Computed values

PBE+D3(BJ) predicts that a sheet of GeSSe (two layers, parallel, Se over Se) (remark: doubtful) has a work function Φ of 6.0 eV.